Simulation summary

| Crystal | Symmetry | System | Method | Result | experimental value |
|---|---|---|---|---|---|
| Ti2TcO6 | P2/m | - | r²SCAN | density 5.02 g/cm³; cohesive energy 6.39 eV/atom | - |
| Mn<sub>2</sub>Fe<sub>2</sub>Co intermetallic | R3m, No. 160 | - | r²SCAN | density 7.73 g/cm³; energy above competing phases 170 meV/atom; cohesive energy 4.07 eV/atom; states at Fermi level 0.68 per eV per atom | - |
| Fe<sub>2</sub>Pd<sub>3</sub>Al<sub>6</sub> intermetallic | P-3m1, No. 164 | - | r²SCAN | density 6.26 g/cm³; energy above competing phases 49 meV/atom; cohesive energy 4.50 eV/atom; states at Fermi level 0.49 per eV per atom | - |
| praseodymium zinc manganese nitride (PrZn<sub>3</sub>MnN<sub>4</sub>) | P2<sub>1</sub>/m, No. 11 | - | r²SCAN | density 6.47 g/cm³; energy above competing phases 81 meV/atom; states at Fermi level 0.12 per eV per atom | - |
| bismuth selenide (Bi<sub>4</sub>Se<sub>5</sub>) | P4/mmm, No. 123 | - | r2SCAN+rVV10 | density 7.89 g/cm³; energy above competing phases 209 meV/atom; cohesive energy 2.83 eV/atom; states at Fermi level 0.61 per eV per atom | - |
| cesium indium oxide (CsInO<sub>2</sub>) | Pbca, No. 61 | - | r²SCAN | density 5.50 g/cm³; energy above competing phases 3 meV/atom; cohesive energy 3.87 eV/atom | - |
| lutetium iron oxide (LuFeO<sub>3</sub>) | R3c, No. 161 | - | r2SCAN+U | density 8.01 g/cm³; energy above competing phases 38 meV/atom | LuFeO3 (Pnma): density 8.46 g/cm³ (single crystal, X-ray density, X-ray diffraction) |
| osmium antimonide (Os<sub>4</sub>Sb) | P2<sub>1</sub>/m, No. 11 | no spin | r²SCAN | density 15.84 g/cm³; cohesive energy 6.85 eV/atom; states at Fermi level 0.593 per eV per atom | - |